{"compound": "LaAl", "space_group": "Cmcm, No. 63", "method": "linear response in r2SCAN", "total EPC strength": 0.25}
{"compound": "Sr₂LuBiO₆", "space_group": "P2₁/c, No. 14", "method": "r2SCAN+rVV10", "elastic shear modulus [GPa]": 74, "E [GPa]": 188}
{"compound": "Al₂SnTe", "space_group": "I4̄2d, No. 122", "method": "G0W0 from HSE06 with spin-orbit coupling", "signed inversion gap at the G0W0 level (negative when bands are inverted) [eV]": 1.79, "G0W0 class margin [eV]": 1.79}
{"compound": "rock-salt scandium monoselenide", "space_group": "Fm3̄m, No. 225", "method": "r²SCAN", "B0 [GPa]": 88}
{"compound": "NaAgGa2O4", "space_group": "I-4", "method": "r²SCAN", "r2SCAN phonon thermal conductivity in the a direction at room temperature from Boltzmann transport theory [W/mK]": 3.49, "phonon thermal conductivity along b at room temperature from r²SCAN Boltzmann transport calculations [W/mK]": 3.49, "lattice thermal conductivity κL in the c direction at room temperature from the phonon BTE with the r2SCAN functional [W/mK]": 2.96, "mean free path above which phonons carry half of the heat at room temperature (Boltzmann transport, r²SCAN) [nm]": 26.0, "isotopically pure average lattice thermal conductivity at room temperature (r2SCAN, BTE) [W/mK]": 3.32, "four-phonon scattering fraction for heat-carrying modes at room temperature from the Boltzmann transport equation with r2SCAN [%]": 17.0}
{"compound": "melilite-type Sr₂CoGe₂O₇", "method": "HSE06, on the structure from r2SCAN+U", "optical dielectric constant": 2.98}
{"compound": "ZnIn₂SnP₄", "space_group": "I4̄2m, No. 121", "method": "derived from AMSET without the carriers' screening of phonons (r2SCAN's bands fitted to HSE06's, with spin-orbit coupling), and from the phonons' Boltzmann equation (r2SCAN+rVV10)", "peak p-type ZT at 600 K with the lattice thermal conductivity scaled from 300 K": 0.138}
{"compound": "thorium brannerite (ThTi₂O₆)", "method": "r2SCAN+rVV10", "B0 [GPa]": 164}
{"compound": "Zr4Zn2O", "space_group": "P4/mmm", "method": "r²SCAN", "E_f [eV per atom]": -0.99}
{"compound": "Cu6Zn2Ge", "space_group": "P-1", "system": "(210) surface", "method": "PBEsol", "surface energy [J/m²]": 1.26}
{"compound": "silicon-III", "method": "r2SCAN with spin-orbit coupling", "signed inversion gap at the r2SCAN level (positive if normal, negative if inverted) [eV]": -0.51}
{"compound": "ZrNi₃Ga₂", "space_group": "P6₃/mmc, No. 194", "method": "r²SCAN", "minimum plasma energy ħω_p over all directions [eV]": 2.05, "ωp (maximum over directions) [eV]": 4.13, "a-axis plasma frequency [eV]": 4.13, "plasma frequency along the b axis [eV]": 4.13, "plasma frequency along the c axis [eV]": 2.05, "rms electron velocity at the Fermi level [10⁵ m/s]": 3.57}
{"compound": "In2SeS", "space_group": "P3m1", "method": "r²SCAN", "calculated Kane energy EP of the lowest direct interband transition [eV]": 2.72}
{"compound": "CdSc2S4", "space_group": "Fd-3m", "method": "r²SCAN", "r2SCAN phonon thermal conductivity in the a direction at room temperature from Boltzmann transport theory [W/mK]": 6.78, "phonon thermal conductivity along b at room temperature from r²SCAN Boltzmann transport calculations [W/mK]": 6.78, "lattice thermal conductivity κL in the c direction at room temperature from the phonon BTE with the r2SCAN functional [W/mK]": 6.78, "mean free path above which phonons carry half of the heat at room temperature (Boltzmann transport, r²SCAN) [nm]": 112.6, "isotopically pure average lattice thermal conductivity at room temperature (r2SCAN, BTE) [W/mK]": 6.84, "four-phonon scattering fraction for heat-carrying modes at room temperature from the Boltzmann transport equation with r2SCAN [%]": 6.7}
{"compound": "cuprous telluride (Cu₂Te)", "space_group": "C2/m, No. 12", "method": "r2SCAN+rVV10", "mean free path above which phonons carry half of the heat at room temperature (Boltzmann transport, r²SCAN) [nm]": 17.9, "four-phonon scattering fraction for heat-carrying modes at room temperature from the Boltzmann transport equation with r2SCAN [%]": 7.5}
{"compound": "La₃GaO₆", "space_group": "Cmc2₁, No. 36", "system": "(1 3 1) slab", "method": "r²SCAN", "surface energy [J/m²]": 1.09}
{"compound": "Ga2TeS2", "space_group": "I41md", "method": "r2SCAN, at 300 K with vibrations", "r2SCAN volume at room temperature including vibrational effects [Å³ per atom]": 26.33}
{"compound": "BiSc₆Te₅", "space_group": "C2/m, No. 12", "system": "(1 0 1̄) slab", "method": "r2SCAN+rVV10", "work function φ [eV]": 3.22}
{"compound": "Li₂Ti₃O₆", "space_group": "Fddd, No. 70", "system": "wavelength: 633, thickness: 10", "method": "PBEsol, for the best-conducting or the mean polarisation", "lowest plasmon energy for the most conductive or the average polarisation [eV]": 1.87}
{"compound": "Zr₄Fe₄Si₇", "space_group": "I4/mmm, No. 139", "system": "(1 1 0) slab", "method": "r²SCAN", "surface energy [J/m²]": 2.19}
{"compound": "Ca₂Zr₃O₈", "space_group": "C2/m, No. 12", "method": "r²SCAN", "remark": "the crystal is unstable", "energy liberated by reaction with solid H2O [eV per molecule]": 0.89}
{"compound": "cobalt dititanate (CoTi₂O₅)", "space_group": "Cmcm, No. 63", "method": "r2SCANh", "largest site-resolved magnetic moment [Bohr magnetons]": 2.54, "μ_0M_s [T]": 0.00, "FM stabilisation energy against the most favourable competing order [meV per magnetic atom]": -15}
{"compound": "In2HfS3", "space_group": "P21/m", "method": "HSE06", "calculated minimum direct energy gap [eV]": 0.98, "calculated Eg^SOC [eV]": 0.55, "ρ [g/cc]": 5.34, "energy relative to competing phases [meV/atom]": 43}
{"compound": "BaNiO₂", "space_group": "Cmcm, No. 63", "method": "HSE06, with r2SCAN's spin-orbit correction", "calculated photodiode band gap [eV]": 2.68}